Calculated properties

Al-for-Ga substitution with extra F near the interface of a-SiO$_{2}$ capping a-InGaZnO$_{4}$ (model 2), z = 2.3 Å into amorphous InGaZnO$_{4}$, with z = 0 at interface 1 | HSE06 (remark: one site in one model; includes a wider rearrangement of the stack; not checked against measurements) | fluorine binding energy with respect to interstitial F 7.0 Å into amorphous InGaZnO$_{4}$ (positive = bound), Fermi level at the valence-band maximum of amorphous InGaZnO$_{4}$: 3.86 eV